Calculated properties

- rhombohedral CHfN4Zr4 [#166], +4.5% uniaxial strain along [0001], other dimensions held: PBE electronic density of states near the Fermi level (within about 0.2 eV) 0.295 states/eV per atom